Computed values

Formula; Space group; System; Method; Surface energy [J/m²]
Sc₇Al₃(110) surface; Cmmm; -; r2SCAN meta-GGA; 1.36
Cu₃SbS₃(021) surface; P2₁2₁2₁; -; r²SCAN+rVV10; 0.46
ScMgSbTe(20-21) surface; P6₃mc; -; r²SCAN+rVV10; 0.75
CaSc₃Ni₈(01-12) surface; R3m; NM calculation; r2SCAN meta-GGA; 1.89
ordered In₀.₇₅Al₀.₂₅Bi(100) surface; P-43m; -; r²SCAN+rVV10; 0.51
Ca₇Sb₃O₂(110) surface; I4/mmm; -; r²SCAN+rVV10; 0.72
Er₁₁Ir₄Tl₉(120) surface; Cmmm; -; r2SCAN meta-GGA; 1.12
N2O; Pnma; (101) surface; r²SCAN+rVV10; 0.09